Computed values

When AlBAs₂ (P-4m2) is calculated with DFT (PBE) (remark: doubtful: the cell and its end members may not have kept one structure), the alloy formation enthalpy from the F-43m parent compounds BAs and AlAs is 217.3 meV atom⁻¹.